[LAK on r2SCAN geometries] amorphous InGaZnO4 generated with a cooling rate of 3 K/ps, In atom (bonded to 6 O at 2.11 to 2.57 Å), pristine, quenched model 8 (remark: such values missed their lab check, which had only other elements; a learned potential made the glass): quadrupole coupling C_Q of ¹¹⁵In = 202 MHz